PBEsol+DMFT predicts that cubic Cr3 Si1 [Fm-3m, no. 225] has a largest screened d-shell local moment in the paramagnetic phase of 0.651 μ_B, a largest instantaneous d-electron local moment of 2.116 μ_B and a mass enhancement m*/m of 1.649.
HSE06 hybrid DFT predicts that tetragonal Cd1 Te5 Zn4 [I-4m2, no. 119] has a calculated electronic band gap of 2.02 eV.
PBEsol+DMFT gives orthorhombic C2 La1 Ru1 [Amm2, no. 38] a largest screened d-shell local moment in the paramagnetic phase of 0.078 μ_B, a largest instantaneous d-electron local moment of 1.537 μ_B and a mass enhancement m*/m of 1.101.
r2SCAN meta-GGA predicts that hexagonal Nb1 Ru3 [P6_3/mmc, no. 194] has a DOS near EF (about ±0.2 eV) of 1.296 states/eV per atom.